HF attack on a SiF3-N(CH3)2 cluster representing SiCN with Si–N bond rupture in aqueous medium, 3 further explicit waters, etchant at 1 mol/L, an alternative to the lowest path found, associative path
functional: DLPNO-CCSD(T)/CBS//B3LYP-D4 plus ωB97M-V/SMD solvation
remark: this method missed its lab check; rough, as a constrained structure stands in for a saddle; ωB97M-V's Si-N barriers are far below those from measured etch rates
Gibbs energy barrier at 25 °C (largest rise from the reactants or any minimum reached first): 63.4 kJ/mol

Co(CH2CHCH2)(CO)3(ad) → Co(CH2CHCH)(CO)3(ad) + H(ad) on Co/Si-terminated CoSi(100) precovered with N(CH3)2 at 2.6 × 10¹⁴ cm⁻², 1.56 nm² cell
functional: harmonic transition-state theory on rev-vdW-DF2
remark: this method missed its lab check on clean surfaces' barriers; may be too fast, as any rise to the separated fragments isn't counted
log10 of the reaction probability per collision from the gas (300 °C, if the layer doesn't block it): 0.0

vacant O site near the interface of orthorhombic-phase Hf0.5Zr0.5O2(100) on amorphous Al2O3, 5.1 Å into the amorphous Al2O3 from interface 1, total charge +1, reaction: H in the O vacancy → the vacancy + H on a nearby anion
functional: r2SCAN + transition-state theory with a kT/h prefactor
remark: one path at one site in one model; an end point may not be fully relaxed; not checked against measurements
log10 of the zero-point-corrected forward rate per second (at 125 °C): -25.1
log10 of the zero-point-corrected forward rate per second (at 400 °C): -9.4
log10 of the zero-point-corrected reverse rate per second (at 125 °C): 11.0
log10 of the zero-point-corrected reverse rate per second (at 400 °C): 12.0

4H-SiC (P63mc), B on Si's site next to Cl on C's site, 4H polytype, charge +1, spin 1/2, on the hexagonal site of C and the quasi-cubic site of Si, about C1 symmetry, nucleus: Si with 4 C at 1.89 to 1.90 Å and 1 Si at 2.64 Å, 2.64 Å from the atom with the most spin
functional: DD-PBE0 on HSE06 geometries
remark: the isotropic part lacks core polarization
isotropic ²⁹Si hyperfine coupling a: -23.3 MHz
axial ²⁹Si hyperfine coupling b (A∥ = a + 2b): -1.31 MHz

non-crystalline MgAl2O4, one triplet O2 molecule, at one cell's bottleneck, in a ring of 5 Al and 5 O atoms, centred 1.21 Å from the nearest atom of the undisturbed glass, closest contact O to Al 2.15 Å
functional: PBE0-D3(BJ) on r2SCAN+rVV10 geometries
remark: not checked against measurements; a learned potential made the glass; bonds of the glass change; the search can miss sites where the gas takes an electron or reacts; for the intact gas, which may also react with the glass; the gas is partly an ion, which semilocal DFT favours; a lower path may be missing
barrier to permeation (highest point of the easiest path through the glass, relative to the free gas): 3.36 eV
barrier to diffusion (highest point of the easiest path through the glass, relative to the lowest site): 2.79 eV

isolated O atom on a single MoSe2 layer
functional: DFT-PBEsol
remark: the same calculation in r2SCAN+rVV10 missed its lab check on barriers
hopping diffusion barrier in the easiest direction: 1.783 eV

single Zr atom on free-standing monolayer 1H-MoTe2 with one Te of the top layer substituted by O
functional: RPBE on r2SCAN+rVV10 geometries
remark: not checked against measurements; assumes that the spin changes freely; at its deepest site the atom has taken the place of one Mo, which it pushed off
barrier to pass through the sheet from its deepest site: 3.86 eV

amorphous Si2N2O with 1.7 NH2, 3.4 OH and 3.4 NH per nm², surface N atom (bonded to 2 H and Si, and to C of the adsorbate; donating 2 H bonds to N; 0.6 Å below the adsorbate-free surface's top heavy atom) beside intact adsorbed MeCHO, coverage 0.85 per nm²
functional: r2SCAN+rVV10
remark: one small patch, and a learned potential made the glass; the surface is metastable, as it has a lower form; at best metastable, as a reacted form is lower
bond length N-H: 1.02 Å
bond length N-Si: 2.09 Å
bond length N-C (to the adsorbate): 1.47 Å
shortest hydrogen-bond length from H to its acceptor (donated to N): 2.09 Å